Simulation summary

ScAlPAs (space group R3m) (+1% biaxial strain in the (11-20) plane, other dimensions held) was studied in DFT (PBEsol) (remark: without LO-TO splitting), where its highest Γ-point phonon frequency equals 404 cm⁻¹.
Within DFT (PBEsol), V4As2CN (space group P-3m1) (remark: without LO-TO splitting) is found to have a highest Γ-point phonon frequency of 671 cm⁻¹.
BaSrAgBi (space group F-43m) (+4.5% isotropic strain within the (111) plane) was studied in AM05, where its cell volume per atom equals 35.9 Å³ per atom.
LiInGeF6 (space group P312) was studied in DFT (PBEsol), where its hole conductivity effective mass (directional harmonic mean) equals 1.273 m0, its Hill shear modulus equals 11.38 GPa, its aggregate Young's modulus Y (VRH) equals 30.33 GPa, its C11 equals 49.30 GPa and its C12 equals 23.44 GPa.
Within DFT (PBEsol), MoAu5 (space group Cmmm) (remark: not the ground state) is found to have a polycrystalline P-wave velocity of 3.532 km s⁻¹, a polycrystalline transverse sound velocity of 1.412 km s⁻¹ and an elastic-constant Debye temperature T_D of 185.7 K.
Ac3LuO4Se2 (space group Cm) was studied in DFT (PBEsol), where its polycrystalline transverse sound velocity equals 2.301 km s⁻¹, its elastic-constant Debye temperature T_D equals 277.7 K and its hole conductivity effective mass (directional harmonic mean) equals 1.066 m0.
TiRuCu2 (space group P4/mmm) was studied in HSE06 hybrid DFT, where its bulk modulus K equals 187 GPa.
Within DFT-LDA, CsKNa3H5 (space group Cm) is found to have a hole conductivity effective mass (directional harmonic mean) of 0.836 m0.
Within DFT (PBEsol), Ta2Ru (space group P-3m1) is found to have a ΔH_f of -0.28 eV per atom.
Within r2SCAN meta-GGA, InAl2PAs2 (space group I-4m2) (at p = 2 GPa) is found to have an a of 4.027 angstrom, a length of lattice vector c of 17.10 angstrom, a ρ of 4.187 g/cm³, an average nearest-neighbor distance of 2.437 angstrom, a shortest As–X distance (X in the first shell) of 2.432 angstrom and a distance from arsenic to the furthest atom in its first coordination sphere of 2.583 angstrom.
Within HSE06 hybrid DFT, Y2Se3 (space group Fddd) (on the lattice of Y2S3) is found to have a calculated lowest direct band-gap energy E_dir of 1.675 eV.
InAlP2 (space group P-4m2) (at p = 0.5 GPa) was studied in GFN1-xTB (tight binding), where its cell volume per atom equals 23.7 Å³ per atom.